Computed values

Task: estimate the rev-vdW-DF2 result for Bi4Se3S5 [Cm] (remark: doubtful).
Answer: electron effective mass 0.34 m₀

Q: What does r2SCAN meta-GGA give for RbHI₂ [I4/mcm]?
A: The electron effective mass is 0.73 m₀.

Task: estimate the vdW-DF result for AlGeO3 [P-31m].
Answer: electron effective mass 0.42 m₀

Task: estimate the r2SCAN meta-GGA result for BaSrSH₂ [C2/m].
Answer: electron effective mass 0.78 m₀

Q: What does HSE06 hybrid DFT give for NaSnF₂Br [P2₁/m] (remark: doubtful)?
A: The electron effective mass is 0.74 m₀.

Task: estimate the r2SCAN+D3(BJ)-ATM+SOC result for ordered Mg₀.₂₅Zn₀.₇₅Se₀.₇₅Te₀.₂₅ [R3m].
Answer: electron effective mass 0.14 m₀

Task: estimate the r2SCAN+rVV10 result for TiSn4S5Se5 [Cm].
Answer: electron effective mass 1.74 m₀

Task: estimate the rVV10 result for a nanosheet of SbSeCl [R3̄m] (5 layers thick).
Answer: electron effective mass 0.18 m₀

Task: estimate the r2SCAN meta-GGA result for Ba₃La₃YO₉ [R3].
Answer: electron effective mass 0.59 m₀

Q: What does DFT (PBEsol) give for NaAg3ZrSe4 [P-43m]?
A: The electron effective mass is 0.25 m₀.

Task: estimate the DFT (PBEsol) result for Na2CaBr4 [C2/m].
Answer: electron effective mass 0.33 m₀

Q: What does optB88-vdW give for BaTlAs [P3m1]?
A: The electron effective mass is 0.31 m₀.